First-principles data

r²SCAN on r²SCAN+rVV10 geometries run on clean Ta(110), surface Ta atom (bonded to 10 Ta, and to 3 C and N of the adsorbate; 0.1 Å above the adsorbate-free surface's top heavy atom) beside intact adsorbed pyridine, 0.81 nm⁻² coverage finished: initial-state Bader charge of Ta (no core hole) = 0.53 e, QTAIM charge of Ta in the presence of the core hole, including the hole's charge = -0.20 e